compound	space group	system	functional	remark	result
Ag2SnSe2S	Cmc21, #36	Sn-site Sb	r²SCAN+rVV10 with HSE06 band edges	further charges may be stable	zero phonon line (electron capture at charge +1) 0.51 eV; relaxation energy (electron capture at charge +1) 0.37 eV; mean phonon energy (electron capture at charge +1) 24 meV; classical barrier to nonradiative capture (electron capture at charge +1) 0.01 eV
YAlO3	Pnma	N on O's site, site 8d at 0.21 0.54 0.71	r²SCAN with HSE06 band edges	further charges may be stable	unpaired electrons (charge +3) 0.00; unpaired electrons (charge +1) 2; unpaired electrons (charge 0) 1; unpaired electrons (charge -1) 0.00
Dy2AuAl6Si4	R-3m, #166	(0001) surface, Al-terminated, with Si beneath	r2SCAN	-	work function 4.14 eV
LiNbO3-type MgTiO3	-	interstitial O	HSE06	further charges may be stable	transition level above valence band (+3/+2) 0.99 eV; transition level below conduction band (+3/+2) 4.12 eV; transition level above valence band (+2/+1) 1.06 eV; transition level below conduction band (+2/+1) 4.05 eV; transition level above valence band (+1/0) 1.48 eV; transition level below conduction band (+1/0) 3.64 eV
D0a NbPt3	-	(010) surface, NbPt-terminated, with 2 Pt beneath and, on the other side, terminated by 2 Pt, with NbPt beneath	r2SCAN	-	mean surface energy 2.45 J/m²; mean tensile surface stress averaged over directions 1.9 N/m
Ba3Al2F12	Pnnm, #58	Al-site Ti	HSE06	-	transition level above valence band (+1/0) 4.04 eV; transition level below conduction band (+1/0) 5.17 eV; transition level above valence band (0/-1) 6.90 eV; transition level below conduction band (0/-1) 2.31 eV; transition level above valence band (-1/-3) 8.50 eV; transition level below conduction band (-1/-3) 0.71 eV
Cr5S8	C2/m, #12	(20-1) surface, terminated by 3 S, with S beneath and, on the other side, Cr-terminated, with 3 S beneath	r2SCAN	-	mean surface energy 0.70 J/m²; mean tensile surface stress averaged over directions 0.5 N/m
K2Mg2AsP	P4mm, #99	Mg antisite on the K site, at (0.5, 0.5, 0.28) on the 1b Wyckoff position	r²SCAN+rVV10 with HSE06 band edges	-	emission width at 300 K (hole capture at charge 0) 0.38 eV
Cd3ZnO4	Pmn21	Cd on Zn's site, in the growth that favours it most	r²SCAN with HSE06 band edges	-	formation energy with Fermi level at valence band top (charge 0) 0.38 eV
CaNi3	R-3m, #166	-	r2SCAN	-	nearest neighbours (Ni–Ni) 2.39 Å; nearest neighbours (Ca–Ni) 2.86 Å
Sr4BiPO	I4mm, #107	(110) surface, terminated by half a layer of Sr, with Sr2BiPO beneath	r²SCAN+rVV10	-	outer atoms move out from slab middle (Sr) -0.28 Å
BaCl2·H2O	Pnma	S on Cl's site, site 4c at 0.38 0.25 0.83	r²SCAN with HSE06 band edges	further charges may be stable	unpaired electrons (charge +3) 0.00; unpaired electrons (charge +1) 0.00; unpaired electrons (charge 0) 1; unpaired electrons (charge -1) 0.00